Compound & Symmetry & Method & Energy relative to the composition-weighted average of NbP₂ and TaP₂ in their C2/m forms [meV per atom] \\
\hline
ordered Ta₀.₇₅Nb₀.₂₅P₂ & P1 & PBEsol & -0.455 \\